Computed values

tetragonal Ti₃Co₂Ag (P4/mmm); DFT-r2SCAN; unscreened plasma frequency 3.73 eV; root mean square (RMS) electron velocity on the Fermi surface 3.55 ×10⁵ m/s; interconnect figure of merit ρλ 13.4 ×10⁻¹⁶ Ω m²; ωp,min 2.90 eV; largest principal plasma frequency 4.08 eV; product of bulk resistivity and mean free path (ρ0λ) along the optimal axis 11.1 ×10⁻¹⁶ Ω m²
rhombohedral CaYIn₄O₈ (R3m); DFT-r2SCAN; unscreened plasma frequency 2.44 eV; root mean square (RMS) electron velocity on the Fermi surface 5.62 ×10⁵ m/s; interconnect figure of merit ρλ 47.5 ×10⁻¹⁶ Ω m²; ωp,min 2.25 eV; largest principal plasma frequency 2.79 eV; product of bulk resistivity and mean free path (ρ0λ) along the optimal axis 37.7 ×10⁻¹⁶ Ω m²
monoclinic YCBr (C2/m); r2SCAN+rVV10; unscreened plasma frequency 3.80 eV; root mean square (RMS) electron velocity on the Fermi surface 7.04 ×10⁵ m/s; interconnect figure of merit ρλ 25.6 ×10⁻¹⁶ Ω m²; ωp,min 0.39 eV; largest principal plasma frequency 5.24 eV; product of bulk resistivity and mean free path (ρ0λ) along the optimal axis 13.6 ×10⁻¹⁶ Ω m²
tetragonal Mn₂Pt₃Zn (P4/mmm); DFT-r2SCAN; unscreened plasma frequency 2.98 eV; root mean square (RMS) electron velocity on the Fermi surface 4.90 ×10⁵ m/s; interconnect figure of merit ρλ 30.4 ×10⁻¹⁶ Ω m²; ωp,min 2.72 eV; largest principal plasma frequency 3.44 eV; product of bulk resistivity and mean free path (ρ0λ) along the optimal axis 22.6 ×10⁻¹⁶ Ω m²
trigonal Cr₄Ga₂CN (P3̄m1); DFT-r2SCAN; unscreened plasma frequency 1.85 eV; root mean square (RMS) electron velocity on the Fermi surface 1.73 ×10⁵ m/s; interconnect figure of merit ρλ 28.3 ×10⁻¹⁶ Ω m²; ωp,min 1.41 eV; largest principal plasma frequency 2.04 eV; product of bulk resistivity and mean free path (ρ0λ) along the optimal axis 23.6 ×10⁻¹⁶ Ω m²
hexagonal Mo₄GaSiC₂ (P6̄m2); DFT-r2SCAN; unscreened plasma frequency 4.84 eV; root mean square (RMS) electron velocity on the Fermi surface 4.78 ×10⁵ m/s; interconnect figure of merit ρλ 10.4 ×10⁻¹⁶ Ω m²; ωp,min 3.06 eV; largest principal plasma frequency 5.52 eV; product of bulk resistivity and mean free path (ρ0λ) along the optimal axis 8.08 ×10⁻¹⁶ Ω m²
SrAg2AlSi (Imm2); DFT-r2SCAN; unscreened plasma frequency 4.73 eV; root mean square (RMS) electron velocity on the Fermi surface 6.89 ×10⁵ m/s; interconnect figure of merit ρλ 16.7 ×10⁻¹⁶ Ω m²; ωp,min 3.91 eV; largest principal plasma frequency 5.59 eV; product of bulk resistivity and mean free path (ρ0λ) along the optimal axis 14.2 ×10⁻¹⁶ Ω m²
orthorhombic Co₂Ir (Pnma); DFT-r2SCAN; unscreened plasma frequency 5.20 eV; root mean square (RMS) electron velocity on the Fermi surface 3.79 ×10⁵ m/s; interconnect figure of merit ρλ 7.91 ×10⁻¹⁶ Ω m²; ωp,min 5.10 eV; largest principal plasma frequency 5.32 eV; product of bulk resistivity and mean free path (ρ0λ) along the optimal axis 7.04 ×10⁻¹⁶ Ω m²
La3Pt2In3 (P-62m); DFT-r2SCAN; unscreened plasma frequency 3.25 eV; root mean square (RMS) electron velocity on the Fermi surface 3.99 ×10⁵ m/s; interconnect figure of merit ρλ 20.2 ×10⁻¹⁶ Ω m²; ωp,min 2.63 eV; largest principal plasma frequency 4.23 eV; product of bulk resistivity and mean free path (ρ0λ) along the optimal axis 11.9 ×10⁻¹⁶ Ω m²
cubic NdPt₄Ge₁₂ (Im3̄); DFT-r2SCAN; unscreened plasma frequency 3.64 eV; root mean square (RMS) electron velocity on the Fermi surface 4.14 ×10⁵ m/s; interconnect figure of merit ρλ 17.5 ×10⁻¹⁶ Ω m²
BaMgAl3 (I-4m2); DFT-r2SCAN; unscreened plasma frequency 3.85 eV; root mean square (RMS) electron velocity on the Fermi surface 6.36 ×10⁵ m/s; interconnect figure of merit ρλ 22.7 ×10⁻¹⁶ Ω m²; ωp,min 2.76 eV; largest principal plasma frequency 4.30 eV; product of bulk resistivity and mean free path (ρ0λ) along the optimal axis 19.4 ×10⁻¹⁶ Ω m²
Ca3Zn8In3 (Immm); DFT-r2SCAN; unscreened plasma frequency 4.68 eV; root mean square (RMS) electron velocity on the Fermi surface 6.56 ×10⁵ m/s; interconnect figure of merit ρλ 16.1 ×10⁻¹⁶ Ω m²; ωp,min 4.14 eV; largest principal plasma frequency 5.51 eV; product of bulk resistivity and mean free path (ρ0λ) along the optimal axis 11.8 ×10⁻¹⁶ Ω m²
PtCu (P-6m2); DFT-r2SCAN; unscreened plasma frequency 7.24 eV; root mean square (RMS) electron velocity on the Fermi surface 8.44 ×10⁵ m/s; interconnect figure of merit ρλ 8.07 ×10⁻¹⁶ Ω m²; ωp,min 5.11 eV; largest principal plasma frequency 8.10 eV; product of bulk resistivity and mean free path (ρ0λ) along the optimal axis 6.67 ×10⁻¹⁶ Ω m²
orthorhombic ordered Sr₀.₅Ca₀.₅Ag (Pmma); DFT-r2SCAN; unscreened plasma frequency 4.11 eV; root mean square (RMS) electron velocity on the Fermi surface 5.41 ×10⁵ m/s; interconnect figure of merit ρλ 18.1 ×10⁻¹⁶ Ω m²; ωp,min 3.64 eV; largest principal plasma frequency 4.89 eV; product of bulk resistivity and mean free path (ρ0λ) along the optimal axis 13.3 ×10⁻¹⁶ Ω m²
rhombohedral ordered Zr₀.₇₅Ti₀.₂₅Fe₂ (R3m); DFT-r2SCAN; unscreened plasma frequency 3.30 eV; root mean square (RMS) electron velocity on the Fermi surface 3.11 ×10⁵ m/s; interconnect figure of merit ρλ 15.4 ×10⁻¹⁶ Ω m²; ωp,min 3.20 eV; largest principal plasma frequency 3.34 eV; product of bulk resistivity and mean free path (ρ0λ) along the optimal axis 15.0 ×10⁻¹⁶ Ω m²
tetragonal SrAu₅Si₂Bi (P4/mmm); DFT-r2SCAN; unscreened plasma frequency 4.74 eV; root mean square (RMS) electron velocity on the Fermi surface 7.75 ×10⁵ m/s; interconnect figure of merit ρλ 17.5 ×10⁻¹⁶ Ω m²; ωp,min 3.94 eV; largest principal plasma frequency 5.10 eV; product of bulk resistivity and mean free path (ρ0λ) along the optimal axis 15.2 ×10⁻¹⁶ Ω m²
cubic MgZrIrPd (F4̄3m); DFT-r2SCAN; unscreened plasma frequency 5.68 eV; root mean square (RMS) electron velocity on the Fermi surface 6.43 ×10⁵ m/s; interconnect figure of merit ρλ 10.1 ×10⁻¹⁶ Ω m²
tetragonal Pd₃PtSe₄ (P4₂/m); DFT-r2SCAN; unscreened plasma frequency 0.43 eV; root mean square (RMS) electron velocity on the Fermi surface 2.03 ×10⁵ m/s; interconnect figure of merit ρλ 685 ×10⁻¹⁶ Ω m²; ωp,min 0.42 eV; largest principal plasma frequency 0.44 eV; product of bulk resistivity and mean free path (ρ0λ) along the optimal axis 679 ×10⁻¹⁶ Ω m²
orthorhombic Pt₂In₂Ga (Immm); DFT-r2SCAN; unscreened plasma frequency 6.71 eV; root mean square (RMS) electron velocity on the Fermi surface 10.8 ×10⁵ m/s; interconnect figure of merit ρλ 12.3 ×10⁻¹⁶ Ω m²; ωp,min 5.39 eV; largest principal plasma frequency 8.21 eV; product of bulk resistivity and mean free path (ρ0λ) along the optimal axis 8.66 ×10⁻¹⁶ Ω m²
La2Zn (Cmcm); DFT-r2SCAN; unscreened plasma frequency 3.01 eV; root mean square (RMS) electron velocity on the Fermi surface 3.20 ×10⁵ m/s; interconnect figure of merit ρλ 19.1 ×10⁻¹⁶ Ω m²; ωp,min 2.66 eV; largest principal plasma frequency 3.22 eV; product of bulk resistivity and mean free path (ρ0λ) along the optimal axis 16.9 ×10⁻¹⁶ Ω m²
Sr2Au4ZnGe3 (P-4m2); DFT-r2SCAN; unscreened plasma frequency 4.83 eV; root mean square (RMS) electron velocity on the Fermi surface 6.84 ×10⁵ m/s; interconnect figure of merit ρλ 15.2 ×10⁻¹⁶ Ω m²; ωp,min 4.12 eV; largest principal plasma frequency 5.15 eV; product of bulk resistivity and mean free path (ρ0λ) along the optimal axis 13.1 ×10⁻¹⁶ Ω m²
tetragonal Pt₉Zn₂Ga (P4/mmm); DFT-r2SCAN; unscreened plasma frequency 5.36 eV; root mean square (RMS) electron velocity on the Fermi surface 4.57 ×10⁵ m/s; interconnect figure of merit ρλ 8.70 ×10⁻¹⁶ Ω m²; ωp,min 4.82 eV; largest principal plasma frequency 5.61 eV; product of bulk resistivity and mean free path (ρ0λ) along the optimal axis 7.94 ×10⁻¹⁶ Ω m²
monoclinic CaAu₃Al₃ (P2₁/m); DFT-r2SCAN; unscreened plasma frequency 4.11 eV; root mean square (RMS) electron velocity on the Fermi surface 5.84 ×10⁵ m/s; interconnect figure of merit ρλ 18.2 ×10⁻¹⁶ Ω m²; ωp,min 3.56 eV; largest principal plasma frequency 4.83 eV; product of bulk resistivity and mean free path (ρ0λ) along the optimal axis 13.5 ×10⁻¹⁶ Ω m²
monoclinic W₂Ga₂Al₇ (C2/m); DFT-r2SCAN; unscreened plasma frequency 3.40 eV; root mean square (RMS) electron velocity on the Fermi surface 5.03 ×10⁵ m/s; interconnect figure of merit ρλ 23.4 ×10⁻¹⁶ Ω m²; ωp,min 2.36 eV; largest principal plasma frequency 3.98 eV; product of bulk resistivity and mean free path (ρ0λ) along the optimal axis 18.7 ×10⁻¹⁶ Ω m²